When Mn4BC (space group I422) is calculated with hybrid DFT (HSE06) (remark: doubtful: the cell and its end members may not have kept one structure), the energy of mixing from Mn2B and Mn2C in the I4/mcm structure is 429.5 meV/atom.